Simulation summary

1. Ba2LaNbS6 in C2/m, monoclinic, (001)-plane biaxial strain: -0.8%: WC effective mass of electrons 0.43 m0
2. InB2N3 in Amm2, orthorhombic: LDA (remark: doubtful: it includes the strain energy of another functional's geometry) ΔE_f -0.58 eV per atom
3. CoNi3O4 in Cmmm, orthorhombic: AM05 density of electronic states g(E) within roughly 0.2 eV on either side of the Fermi level 1.418 states/eV per atom, spin polarization P close to the Fermi level -50.16 %, maximum local spin moment 2.459 Bohr magnetons
4. Nb2Se3 in P21/m, monoclinic, (001)-plane biaxial strain: -1%: r2SCAN longest Nb bond length in the first coordination shell 2.985 Å, perpendicular strain ε_⊥ along the (001) normal 0.719 %
5. GdPd4As6 in C2/c, monoclinic: PBE+U a-axis lattice constant 8.575 Å, unit-cell parameter b 8.519 Å, lattice parameter c 12.04 Å, angle β between the conventional lattice vectors a and c 90.60 deg
6. CdZnTe2 in P-4m2: PBE lowest zone-centre optic mode frequency (negative when imaginary) 46.13 cm⁻¹
7. WMoO6 in P4mm: PBE calculated band gap 0.16 eV
8. Ga4SeS3 in Pm, monoclinic: PBEsol (remark: doubtful) a-axis lattice constant 5.320 Å
9. VNbC2 in P-6m2, hexagonal, (0001)-plane biaxial strain: -2%: PET-OMat-S (machine-learned potential) strain energy 9.643 meV/atom, mean in-plane normal stress in the tension-positive convention -8.768 GPa
10. WNbSe2Te2 in P3m1, trigonal: r2SCAN+D3(BJ) ΔE_f -0.52 eV per atom
11. GaAlNAs in R3m, rhombohedral: r2SCAN density of electronic states g(E) within roughly 0.2 eV on either side of the Fermi level 0.124 states/eV per atom
12. CsCl-type TiRu: PBEsol (remark: without LO-TO splitting) maximum zone-center phonon frequency (no LO-TO splitting) 231 cm⁻¹
13. Na2H2SbBr in Pm, monoclinic: PBE0@PBE calculated band gap 1.71 eV
14. rocksalt zirconium nitride in Fm-3m, cubic: AM05 (remark: without LO-TO splitting) maximum zone-center phonon frequency (no LO-TO splitting) 498 cm⁻¹
15. thortveitite-type indium disilicate, under uniaxial strain of -1.2% in the [100] direction: PBE+D3 strain energy 1.070 meV/atom, σ (uniaxial, tension positive) -2.324 GPa
16. MgFeNi3Al5 in P3m1, trigonal: PBE volume 14.4 Å³/atom